DFT results

According to PBEsol, a Rh_{W}^{0} center in Mg3WRh4 (I4/mmm, #139) (32-atom supercell, elemental reference states) has a ΔEf of 0.92 eV. According to r2SCAN, an O_{i}^{0} center in Pt5Ag3 (Cm, #8) (32-atom host supercell, Pt-rich regime) has a ΔEf of 1.29 eV. At the r2SCAN level, a Rh_{i}^{0} center in CaMg8Rh4 (C2/m, #12) (26-atom supercell, elemental reference states) shows a ΔEf of -0.02 eV. According to HSE06, a Ti_{Ta}^{0} center (next to 5 Si, 4 Ta and 6 Ti) in Ti5Ta5Si6 (Amm2, #38) (32-atom supercell, elemental reference states) (remark: doubtful: it includes the strain energy of another functional's geometry) has a ΔEf of -0.22 eV. According to r2SCAN+SOC, a neutral C vacancy (next to 5 Nb and 1 Ti) in TiNb4TaC6 (P1) (36-atom cell, from the pure elements) (remark: doubtful: it includes the strain energy of another functional's geometry) has a ΔEf of 0.33 eV. According to HSE06, a neutral Bi-on-In antisite in MgIn2Bi (P4/mmm) (32-atom cell, from the pure elements) (remark: doubtful: it includes the strain energy of another functional's geometry) has a ΔEf of 0.17 eV. According to PBEsol, a Ge_{i}^{0} center in ordered Ge0.4Si0.6 (I-4m2, #119) (50-atom host supercell, Si-rich regime) has a ΔEf of 3.40 eV. At the r2SCAN+rVV10+SOC level, a neutral Pt-on-Mg antisite in MgTiPtPd (F-43m) (32-atom cell, from the pure elements) (remark: doubtful: it includes the strain energy of another functional's geometry) shows a ΔEf of 0.37 eV. According to optB88-vdW, a neutral Ta vacancy (4-fold site) in Ta5GaSi2 (I4/mcm) (32-atom cell, from the pure elements) (remark: doubtful: it includes the strain energy of another functional's geometry) has a ΔEf of 3.05 eV. According to LDA, an O_{i}^{0} center in CdZn2O3 (P2_1, #4) (24-atom supercell, elemental reference states) has a ΔEf of 1.00 eV. According to r2SCAN, an As_{i}^{0} center in B3 aluminium arsenide (54-atom host supercell, Al-rich regime) (remark: doubtful) has a ΔEf of 5.26 eV. At the r2SCAN level, a neutral O vacancy (3-fold site) in ScHf2NbO8 (I-4) (24-atom cell, from the pure elements) (remark: doubtful) shows a ΔEf of 5.90 eV. According to LDA, a Zn_{In}^{0} center in Ti9ZnIn2 (P4/mmm, #123) (24-atom supercell, elemental reference states) (remark: doubtful: it includes the strain energy of another functional's geometry) has a ΔEf of 0.56 eV. According to optB88-vdW, a H_{i}^{0} center in La2Ru5Si4 (Fmmm, #69) (33-atom supercell, elemental reference states) (remark: doubtful: it includes the strain energy of another functional's geometry) has a ΔEf of -0.38 eV. At the r2SCAN level, a V_{Co}^{0} center (site 3 of 3) in Co3Ni5 (Pmm2, #25) (32-atom host supercell, Co-rich regime) shows a ΔEf of 1.59 eV. At the r2SCAN+SOC level, a V_{Ag}^{0} center (site 3 of 4) in Ag9Al2Sn (P4/mmm, #123) (24-atom supercell, elemental reference states) (remark: doubtful: it includes the strain energy of another functional's geometry) shows a ΔEf of 0.84 eV. At the PBEsol level, a V_{N}^{0} center (site 6 of 8) in ordered In0.25Al0.75N (Pm, #6) (32-atom supercell, elemental reference states) shows a ΔEf of 4.57 eV. According to SevenNet-l3i5 (machine-learned potential), a neutral Si interstitial in Zr3Ge2SiN8 (Imm2) (28-atom cell, from the pure elements) (remark: doubtful: the cells may differ in a second way, such as a distortion that only some of them made, so their differences needn't come from the stated change) has a ΔEf of 0.01 eV. According to rVV10, a neutral S vacancy (1-fold site) in AlPS4 (C2/m) (48-atom cell, from the pure elements) has a ΔEf of 1.80 eV. At the r2SCAN+D3(BJ)-ATM+SOC level, an Au_{Si}^{0} center in YAuSi (P6_3/mmc, #194) (24-atom supercell, elemental reference states) (remark: doubtful: it includes the strain energy of another functional's geometry) shows a ΔEf of 0.82 eV. At the PET-OMat-S (machine-learned potential) level, a V_{Te}^{0} center (next to 4 Cd) in ordered Cd0.4Hg0.6Se0.4Te0.6 (Cm, #8) (30-atom supercell, elemental reference states) shows a ΔEf of 2.28 eV. According to BEEF-vdW, a V_{Na}^{0} center (site 1 of 2) in Na3GaI4 (I4/mmm, #139) (32-atom supercell, elemental reference states) (remark: doubtful: it includes the strain energy of another functional's geometry) has a ΔEf of 2.56 eV. At the HSE06 level, a V_{N}^{0} center (next to 2 Al, 1 Ga and 1 In) in ordered In0.375Ga0.125Al0.5N (P-4, #81) (32-atom supercell, elemental reference states) (remark: doubtful: it includes the strain energy of another functional's geometry) shows a ΔEf of 4.06 eV. At the MACE-MPA-0 (machine-learned potential) level, a C_{i}^{0} center in Sc2ZrNiCu2Al3 (Amm2, #38) (36-atom supercell, elemental reference states) shows a ΔEf of 0.49 eV.